When a two-dimensional structure of monoclinic Se4 Sn1 Ti1 (P2/m, #10) (2 layers) is calculated with PBE, the work function is 5.73 eV.

When a (101̄0)-oriented slab of zirconium nitride (about 8 Å thick, with Hf for the outermost Zr) is calculated with PBE, the work function is 3.72 eV.

We ran PBE on the (110) orthorhombic Hg2 K1 surface (Imma, #74) (9.0 Å film) and found that its work function is 2.78 eV.

We ran PBE+D3(BJ) on As on the S site in a sheet of tin disulfide (1 in 24) and found that its work function is 6.31 eV.

When the (100) orthorhombic ordered RhGe₀.₅Si₀.₅ surface (Pmn2₁, #31) (9.6 Å film) is calculated with PBE, the work function is 4.62 eV.

We ran PBEsol on the (001) cubic Pt1 Si1 Sr1 surface (P2₁3, #198) (13.1 Å film) and found that its work function is 3.39 eV.

We ran PBE on the (110) surface of Ti2MoAl (Fm-3m) (8.9 Å film) and found that its work function is 4.46 eV.

We ran revPBE+D3(BJ) on the (110) orthorhombic Au1 Cd2 Cu1 Pb2 surface (F222, #22) (9.5 Å film) and found that its work function is 3.85 eV.